Calculated properties

wurtzite cadmium selenide, Cd-site Re by r2SCAN+rVV10 with HSE06 band edges -> lowest stable charge state 0.00 e
silicon carbodiimide nitride (Si2CN4) (space group Aea2, orthorhombic), Ti interstitial by r2SCAN with HSE06 band edges (remark: a lower state may be missing; a charge may not be stable; the carriers may be the host's own) -> lowest stable charge state -3 e
ordered Hf0.5Zr0.5O2 (space group P-1, triclinic), Co interstitial, chemically ordered alloy by r2SCAN with HSE06 band edges (remark: a lower state may be missing; a further charge may be stable) -> lowest stable charge state -1 e
rhombohedral yttrium oxyfluoride, Y-site Er by r2SCAN with HSE06 band edges (remark: a charge may not be stable; the carriers may be the host's own; a further charge may be stable) -> lowest stable charge state -2 e
cubic lanthanum oxide (space group Ia-3, cubic), F interstitial by r2SCAN with HSE06 band edges (remark: a lower state may be missing) -> lowest stable charge state -1 e
rock-salt PbSe (space group Fm-3m), interstitial K by DD-RSH-CAM (remark: a lower state may be missing; this method missed its lab check) -> lowest stable charge state 0.00 e
ordered AlSb0.5As0.5 (space group P-4m2, tetragonal), Mo interstitial, chemically ordered alloy by r2SCAN+rVV10 with HSE06 band edges (remark: a lower state may be missing; a further charge may be stable) -> lowest stable charge state 0.00 e
rhombohedral lanthanum aluminate (space group R-3c, rhombohedral), Mo interstitial by r2SCAN with HSE06 band edges (remark: a lower state may be missing; a charge may not be stable; a further charge may be stable) -> lowest stable charge state -2 e
tausonite (strontium titanate), Pt interstitial by HSE06 (remark: a lower state may be missing; a further charge may be stable; this method missed its lab check) -> lowest stable charge state 0.00 e
ordered In0.25Al0.75As (space group P-43m, cubic), In-site Pd, chemically ordered alloy by DD-RSH-CAM (remark: a charge may not be stable) -> lowest stable charge state -3 e
rhombohedral barium titanate, Ru interstitial by r2SCAN with HSE06 band edges (remark: a lower state may be missing; a further charge may be stable) -> lowest stable charge state 0.00 e
ferroelectric lithium niobate, Nb-site B by DD-RSH-CAM -> lowest stable charge state -2 e